Formula & Space group & Case & Method & Remark & Result \\
\hline
LiNiSO$_4$F & P$\bar{1}$ & neutral S$_{Ni}$ (site 1 of 2), 32-site supercell & r²SCAN & - & mean outward displacement of first-shell atoms from the defect site 0.186 Å; largest atomic shift in the host crystal 0.416 Å \\
(11$\bar{2}$0)-oriented In$_4$PAs$_3$ surface & R$\bar{3}$m & d$_{slab}$ = 7.9 Å & HSE06 & - & E$_{vac}$ − E$_F$ 4.88 eV \\
Sr$_2$Bi$_3$ & Immm & - & PBEsol & without LO-TO splitting & maximum zone-center phonon frequency (no LO-TO splitting) 127 cm-1 \\
Zr$_5$Ir$_3$ & P6$_3$/mcm & Ni$_{Ir}$, substituted fraction x = 1/12 & BEEF-vdW & doubtful: it includes the strain energy of another functional's geometry & substitution energy 1.31 eV \\